First-principles data

1. Σ3 (55-1)/(117)[1-10] ATGB in CsCl-type IrAl: r²SCAN (remark: a lower structure may exist) nearest-neighbor Al-Al distance 2.67 angstrom, shortest Al–Ir separation 2.47 angstrom, nearest-neighbor Ir-Ir distance 2.70 angstrom
2. the reaction CH2C(CH2)NH2* → CH2C(CH2)NH* + H* on Cu(111): RPBE//rev-vdW-DF2 energy barrier for the surface reaction from the adsorbed initial state 1.45 eV
3. [Cu(OH)(H2O)] in aqueous solution, linear, spin multiplicity 1: B3LYP-D4/C-PCM with no outer waters length of the Cu–O(H) bond 1.836 angstrom, Cu–O distance to the aqua ligand 1.924 angstrom
4. Ru(0001)-(2×2) with 0.25 ML of O in hcp sites, surface Ru atom (bonded to O and 9 Ru, and to N of the adsorbate; 1.1 Å below the adsorbate-free surface's top heavy atom; one of 2 alike) beside reacted NF3 (split into FN (on Ru) and 2 × F (on Ru)), adsorption density 0.99 nm⁻²: RPBE ΔSCF on r²SCAN+rVV10 geometries (remark: its lab check passed, but had no case like this; other products may be lower) Ru 3d5/2 XPS peak position on a Fermi-referenced binding-energy scale calibrated with one measured line 280.26 eV, Ru 3d5/2 core-level shift with respect to the substrate line 0.27 eV